With harmonic transition-state theory on RPBE//rev-vdW-DF2, we obtain for the surface reaction CHCC* → CCC* + H* over η2-CuAl(001) (Al/Cu termination, b < c < a setting) a log₁₀ of the forward rate constant k$_f$ (s⁻¹) at 200 °C of -9.9, a log₁₀ of the forward rate constant k$_f$ (s⁻¹) at 300 °C of -5.8, a log₁₀ of the forward rate constant k$_f$ (s⁻¹) at 400 °C of -3.0 and a log10 of the backward rate constant in site⁻¹ s⁻¹ at 300 °C and unit coverages of 6.2.

With harmonic transition-state theory on rev-vdW-DF2, we obtain for the reaction Ni(EtCp)* → Ni(cyclo[C(CHCH3)CHCHCHCH])* + H* on Ni/Si-terminated NiSi(010) (axes b < a < c) (remark: this method missed its lab check on barriers; the barrier may be too low, as DFT didn't follow the whole path) a log₁₀ of the forward rate constant k$_f$ (s⁻¹) at 200 °C of 7.5, a log₁₀ of the forward rate constant k$_f$ (s⁻¹) at 300 °C of 8.5 and a log₁₀ of the forward rate constant k$_f$ (s⁻¹) at 400 °C of 9.2.

With harmonic transition-state theory on rev-vdW-DF2, we obtain for CH$_3$CH(CH$_3$)OH* → CH$_3$C(CH$_3$)OH* + H* on Ru(0001) with 1.9 nm⁻² of preadsorbed 1,3-cyclohexadiene (1.59 nm² cell, chd: 1,3-cyclohexadiene) (remark: this method missed its lab check on clean surfaces' barriers; may be too fast, as any rise to the separated fragments isn't counted) a log₁₀ of the forward rate constant k$_f$ (s⁻¹) at 200 °C of 4.9, a log₁₀ of the forward rate constant k$_f$ (s⁻¹) at 300 °C of 6.2 and a log₁₀ of the forward rate constant k$_f$ (s⁻¹) at 400 °C of 7.2.

With harmonic transition-state theory on r2SCAN+rVV10//rev-vdW-DF2, we obtain for the reaction Ni(CH2CHCH2)(Cp)* → Ni(CH2CHCH)(Cp)* + H* on Ni-terminated δ-Ni2Si(100) (axes b < a < c) precovered with 22.9 Ni per nm² (1.05 nm² cell) (remark: the same calculation in rev-vdW-DF2 missed its lab check on clean surfaces' barriers; may include the slab's own magnetism; an adsorbate's ring lies on the surface, and has nearly left its metal; an adsorbed state may be short-lived; the barrier may be too high, as the path starts above the reactants' lowest state; the program warned about an electronic state; may be too fast, as any rise to the separated fragments isn't counted) a log₁₀ of the forward rate constant k$_f$ (s⁻¹) at 200 °C of 9.8, a log₁₀ of the forward rate constant k$_f$ (s⁻¹) at 300 °C of 10.3 and a log₁₀ of the forward rate constant k$_f$ (s⁻¹) at 400 °C of 10.7.

Calculations on SiHCl$_3$* → SiHCl$_2$* + Cl* on Si-terminated C54-TiSi$_2$(111) with 5.9 I/nm² preadsorbed (lateral cell area: 1.36 nm²) with harmonic transition-state theory on rev-vdW-DF2 (remark: this method missed its lab check on clean surfaces' barriers; the layer has a lower arrangement that the search missed; the surface itself rearranges; only an estimate, as no saddle converged) yield a log₁₀ of the forward rate constant k$_f$ (s⁻¹) at 200 °C of -6.5, a log₁₀ of the forward rate constant k$_f$ (s⁻¹) at 300 °C of -3.4, a log₁₀ of the forward rate constant k$_f$ (s⁻¹) at 400 °C of -1.2 and a log10 γ (reaction probability per gas-phase collision with the surface, no blocking by the layer, 300 °C) of -16.4.

With harmonic transition-state theory on optB88-vdW//rev-vdW-DF2, we obtain for Ni(tmeda)Cl$_2$(ads) + AlH$_3$(ads) → Ni(tmeda)Cl(ads) + AlH$_3$Cl(ads) on NiAl(100) with Al termination (tmeda: tetramethylethylenediamine) (remark: the same calculation in rev-vdW-DF2 missed its lab check on barriers) a common logarithm of the rate constant of the forward reaction in s⁻¹ per site, at 200 °C and unit coverages of 7.7, a common logarithm of the rate constant of the forward reaction in s⁻¹ per site, at 300 °C and unit coverages of 8.7, a common logarithm of the rate constant of the forward reaction in s⁻¹ per site, at 400 °C and unit coverages of 9.4 and a log10 of the backward rate constant in site⁻¹ s⁻¹ at 300 °C and unit coverages of 7.1.

Calculations on the reaction Rh(C2H4)2(acac)* + O* → Rh(CH3C(O)CHC(CH2)O)(C2H4)2* + OH* on Rh(211) precovered with 7.9 O per nm² (1.78 nm² cell, acac: acetylacetonate) with harmonic transition-state theory on r2SCAN+rVV10//rev-vdW-DF2 (remark: the same calculation in rev-vdW-DF2 missed its lab check on clean surfaces' barriers; the surface itself rearranges; the layer rearranges into a higher form than its reference, and a lower one may exist; the barrier may be too high, as the path starts above the reactants' lowest state; the slab's lower magnetic state isn't used; may be too fast, as any rise to the separated fragments isn't counted) yield a common logarithm of the rate constant of the forward reaction in s⁻¹ per site, at 200 °C and unit coverages of 2.6, a common logarithm of the rate constant of the forward reaction in s⁻¹ per site, at 300 °C and unit coverages of 4.2 and a common logarithm of the rate constant of the forward reaction in s⁻¹ per site, at 400 °C and unit coverages of 5.3.

With harmonic transition-state theory on rev-vdW-DF2, we obtain for bond scission in Mo(NH2)(CO)4* to give Mo(CO)4* and NH2* on a β-Mo2N(001) slab terminated by Mo and N atoms (remark: this method missed its lab check on barriers; a ligand is bound by another atom than usual) a log₁₀ of the forward rate constant k$_f$ (s⁻¹) at 200 °C of 5.1, a log₁₀ of the forward rate constant k$_f$ (s⁻¹) at 300 °C of 6.5 and a log₁₀ of the forward rate constant k$_f$ (s⁻¹) at 400 °C of 7.6.

With harmonic transition-state theory on rev-vdW-DF2, we obtain for the reaction CH* → C* + H* on Sc/Si-terminated ScSi(010) (axes c < a < b) (remark: this method missed its lab check on barriers) a log₁₀ of the forward rate constant k$_f$ (s⁻¹) at 200 °C of 0.9, a log₁₀ of the forward rate constant k$_f$ (s⁻¹) at 300 °C of 3.0, a log₁₀ of the forward rate constant k$_f$ (s⁻¹) at 400 °C of 4.5 and a log10 of the backward rate constant in site⁻¹ s⁻¹ at 300 °C and unit coverages of 7.1.

Calculations on H$_2$O$_2$* dissociating to OOH* + H* on Ir(111) at 2.5 Me-amd/nm² (1.61 nm² cell, Me-amd: N,N'-dimethylacetamidinate) with harmonic transition-state theory on r2SCAN+rVV10//rev-vdW-DF2 (remark: the same calculation in rev-vdW-DF2 missed its lab check on clean surfaces' barriers) yield a log₁₀ of the forward rate constant k$_f$ (s⁻¹) at 200 °C of 9.2, a log₁₀ of the forward rate constant k$_f$ (s⁻¹) at 300 °C of 9.6 and a log₁₀ of the forward rate constant k$_f$ (s⁻¹) at 400 °C of 9.9.

With harmonic transition-state theory on rev-vdW-DF2, we obtain for the reaction (CH3)2NNH2* → N(CH3)2* + NH2* on Mo(110) precovered with 4.5 N(CH3)2 per nm² (lateral cell area: 1.12 nm²) (remark: this method missed its lab check on clean surfaces' barriers; the layer rearranges into a higher form than its reference, and a lower one may exist; only an estimate, as no saddle converged; may be too fast, as any rise to the separated fragments isn't counted) a log₁₀ of the forward rate constant k$_f$ (s⁻¹) at 200 °C of 8.8, a log₁₀ of the forward rate constant k$_f$ (s⁻¹) at 300 °C of 9.7 and a log₁₀ of the forward rate constant k$_f$ (s⁻¹) at 400 °C of 10.3.

With harmonic transition-state theory on r2SCAN+rVV10//rev-vdW-DF2, we obtain for the reaction Al(C2H5)2(dmap)* → Al(C2H5)2* + dmap* on Al/Cu-terminated θ-CuAl2(101) (dmap: 1-dimethylamino-2-propoxide) (remark: the same calculation in rev-vdW-DF2 missed its lab check on barriers) a log₁₀ of the forward rate constant k$_f$ (s⁻¹) at 200 °C of 3.6, a log₁₀ of the forward rate constant k$_f$ (s⁻¹) at 300 °C of 5.2, a log₁₀ of the forward rate constant k$_f$ (s⁻¹) at 400 °C of 6.3, a log10 of the backward rate constant in site⁻¹ s⁻¹ at 300 °C and unit coverages of 5.9 and a log10 of the fraction of gas-phase collisions with the surface that lead to reaction at 300 °C of 0.0.

With harmonic transition-state theory on RPBE//rev-vdW-DF2, we obtain for the reaction CH3F* → CH3* + F* on Mo/Si-terminated tetragonal MoSi2(110) a log₁₀ of the forward rate constant k$_f$ (s⁻¹) at 200 °C of 5.2, a log₁₀ of the forward rate constant k$_f$ (s⁻¹) at 300 °C of 6.6, a log₁₀ of the forward rate constant k$_f$ (s⁻¹) at 400 °C of 7.7, a log10 of the backward rate constant in site⁻¹ s⁻¹ at 300 °C and unit coverages of -2.9 and a log10 of the fraction of gas-phase collisions with the surface that lead to reaction at 300 °C of -9.1.

With harmonic transition-state theory on rev-vdW-DF2, we obtain for the dissociation of adsorbed AlH(CH$_3$)$_2$ into adsorbed Al(CH$_3$)$_2$ and H on the Br-covered, Al-terminated Al$_3$Ti(110) surface (8.6 Br nm⁻²) (lateral cell area: 1.4 nm²) (remark: this method missed its lab check on clean surfaces' barriers; the surface itself rearranges; the layer rearranges into a lower form than its reference; an adsorbed state may be short-lived; the layer has a lower arrangement that the search missed; counts from the reactant's rearranged layer; may include a further rebuilding of the surface; a lower path, on which other bonds change too, may exist) a log₁₀ of the forward rate constant k$_f$ (s⁻¹) at 200 °C of 8.7, a log₁₀ of the forward rate constant k$_f$ (s⁻¹) at 300 °C of 9.4 and a log₁₀ of the forward rate constant k$_f$ (s⁻¹) at 400 °C of 9.9.

With harmonic transition-state theory on optB88-vdW//rev-vdW-DF2, we obtain for the dissociation of adsorbed CH$_2$C(CH)N into adsorbed CHC(CH)N and H on the Co/Si-terminated CoSi$_2$(110) surface (remark: the same calculation in rev-vdW-DF2 missed its lab check on barriers) a log₁₀ of the forward rate constant k$_f$ (s⁻¹) at 200 °C of 7.4, a log₁₀ of the forward rate constant k$_f$ (s⁻¹) at 300 °C of 8.4, a log₁₀ of the forward rate constant k$_f$ (s⁻¹) at 400 °C of 9.2 and a log10 of the backward rate constant in site⁻¹ s⁻¹ at 300 °C and unit coverages of 10.3.

Calculations on the reaction Zr(CH3)(Cp)* → Zr(Cp)* + CH3* on Al-terminated D023-ZrAl3(110) with harmonic transition-state theory on optB88-vdW//rev-vdW-DF2 (remark: the same calculation in rev-vdW-DF2 missed its lab check on barriers) yield a log₁₀ of the forward rate constant k$_f$ (s⁻¹) at 200 °C of 8.8, a log₁₀ of the forward rate constant k$_f$ (s⁻¹) at 300 °C of 9.6, a log₁₀ of the forward rate constant k$_f$ (s⁻¹) at 400 °C of 10.2 and a log10 of the backward rate constant in site⁻¹ s⁻¹ at 300 °C and unit coverages of 7.2.

Calculations on the reaction N(CH3)2* → CH3NCH2* + H* on Al-terminated Ni2Al3(10-11) with harmonic transition-state theory on optB88-vdW//rev-vdW-DF2 (remark: the same calculation in rev-vdW-DF2 missed its lab check on barriers; the barrier may be too low, as DFT didn't follow the whole path) yield a log₁₀ of the forward rate constant k$_f$ (s⁻¹) at 200 °C of 3.8, a log₁₀ of the forward rate constant k$_f$ (s⁻¹) at 300 °C of 5.5, a log₁₀ of the forward rate constant k$_f$ (s⁻¹) at 400 °C of 6.7 and a log10 of the backward rate constant in site⁻¹ s⁻¹ at 300 °C and unit coverages of 2.0.

Calculations on the dissociation of adsorbed CH$_3$NH$_2$ into adsorbed CH$_2$NH$_2$ and H on the Al/Ru-terminated RuAl(110) surface with harmonic transition-state theory on RPBE//rev-vdW-DF2 yield a log₁₀ of the forward rate constant k$_f$ (s⁻¹) at 200 °C of 4.3, a log₁₀ of the forward rate constant k$_f$ (s⁻¹) at 300 °C of 5.7, a log₁₀ of the forward rate constant k$_f$ (s⁻¹) at 400 °C of 6.7, a log10 of the backward rate constant in site⁻¹ s⁻¹ at 300 °C and unit coverages of 5.7 and a log10 of the fraction of gas-phase collisions with the surface that lead to reaction at 300 °C of -6.1.

Calculations on the reaction IrCl3* → IrCl2* + Cl* on Si-terminated IrSi(011) (axes b < a < c) precovered with 7.6 Si per nm² (1.57 nm² cell) with harmonic transition-state theory on rev-vdW-DF2 (remark: this method missed its lab check on clean surfaces' barriers; an adsorbed state may be short-lived; it may split as it lands; no saddle, as the path falls straight to the products; may be too fast, as any rise to the separated fragments isn't counted) yield a log₁₀ of the forward rate constant k$_f$ (s⁻¹) at 200 °C of 12.4, a log₁₀ of the forward rate constant k$_f$ (s⁻¹) at 300 °C of 12.5 and a log₁₀ of the forward rate constant k$_f$ (s⁻¹) at 400 °C of 12.6.

Calculations on the I-transfer step from adsorbed CH$_3$I to the Pt(111) surface, CH$_3$I* → CH$_3$* + I* with harmonic transition-state theory on rev-vdW-DF2 (remark: this method missed its lab check on barriers) yield a log₁₀ of the forward rate constant k$_f$ (s⁻¹) at 200 °C of 6.9, a log₁₀ of the forward rate constant k$_f$ (s⁻¹) at 300 °C of 7.9, a log₁₀ of the forward rate constant k$_f$ (s⁻¹) at 400 °C of 8.7, a log10 of the backward rate constant in site⁻¹ s⁻¹ at 300 °C and unit coverages of -3.2 and a log10 of the fraction of gas-phase collisions with the surface that lead to reaction at 300 °C of 0.0.

With harmonic transition-state theory on optB88-vdW//rev-vdW-DF2, we obtain for the cyclo[CH(SiCl)CHCHCHCH](ad) → C5H5(ad) + SiCl(ad) reaction on the Si termination of HfSi(210) (unit cell with b < c < a) (remark: the same calculation in rev-vdW-DF2 missed its lab check on barriers; the saddle has no imaginary mode on a rigid slab) a log₁₀ of the forward rate constant k$_f$ (s⁻¹) at 200 °C of 5.8, a log₁₀ of the forward rate constant k$_f$ (s⁻¹) at 300 °C of 6.9, a log₁₀ of the forward rate constant k$_f$ (s⁻¹) at 400 °C of 7.7 and a log10 of the backward rate constant in site⁻¹ s⁻¹ at 300 °C and unit coverages of 4.6.

With harmonic transition-state theory on r2SCAN+rVV10//rev-vdW-DF2, we obtain for MoOCl$_4$* dissociation to MoCl$_4$* + O* on the (110) face of Si-terminated Mo$_3$Si carrying 5.9 CH$_3$ per nm² (lateral cell area: 1.35 nm²) (remark: the same calculation in rev-vdW-DF2 missed its lab check on clean surfaces' barriers; the layer rearranges into a higher form than its reference, and a lower one may exist; may be too fast, as any rise to the separated fragments isn't counted) a log₁₀ of the forward rate constant k$_f$ (s⁻¹) at 200 °C of 6.5, a log₁₀ of the forward rate constant k$_f$ (s⁻¹) at 300 °C of 7.6, a log₁₀ of the forward rate constant k$_f$ (s⁻¹) at 400 °C of 8.3 and a log10 γ (reaction probability per gas-phase collision with the surface, no blocking by the layer, 300 °C) of 0.0.

With harmonic transition-state theory on r2SCAN+rVV10//rev-vdW-DF2, we obtain for the CoSi(100) surface reaction SiH$_3$N(C(CH$_3$)(NCH(CH$_3$)$_2$))(CH(CH$_3$)$_2$) → iPr-amd + SiH$_3$ (Co/Si termination, all species adsorbed) (iPr-amd: N,N'-diisopropylacetamidinate) (remark: the same calculation in rev-vdW-DF2 missed its lab check on barriers; a lower, chelated state may have been missed; a lower path, on which other bonds change too, may exist; it probably has a faster way to split; the slab's lower magnetic state isn't used) a log₁₀ of the forward rate constant k$_f$ (s⁻¹) at 200 °C of -5.6, a log₁₀ of the forward rate constant k$_f$ (s⁻¹) at 300 °C of -2.4 and a log₁₀ of the forward rate constant k$_f$ (s⁻¹) at 400 °C of -0.2.

With harmonic transition-state theory on optB88-vdW//rev-vdW-DF2, we obtain for the dissociation of adsorbed Pt(CH$_3$)$_2$(CO)$_2$ into adsorbed Pt(CH$_2$)(CH$_3$)(CO)$_2$ and adsorbed H on the Si-terminated (011) surface of PtSi (b < a < c setting) precovered with 5.7 I per nm² (lateral cell area: 1.58 nm²) (remark: the same calculation in rev-vdW-DF2 missed its lab check on clean surfaces' barriers; the surface itself rearranges; may be too fast, as any rise to the separated fragments isn't counted) a log₁₀ of the forward rate constant k$_f$ (s⁻¹) at 200 °C of -14.2, a log₁₀ of the forward rate constant k$_f$ (s⁻¹) at 300 °C of -9.7, a log₁₀ of the forward rate constant k$_f$ (s⁻¹) at 400 °C of -6.4 and a log10 γ (reaction probability per gas-phase collision with the surface, no blocking by the layer, 300 °C) of -22.0.